Q: What does PBEsol give for substitutional Al on Ru sites at the Σ3 (111)[11̄0] STGB in CsCl-structured RuAl (solute coverage 1.62 atoms/nm²) (remark: not checked against measurements)?
A: The E_seg at the most stable site vs. the same site type in bulk RuAl (negative if bound) is -0.64 eV.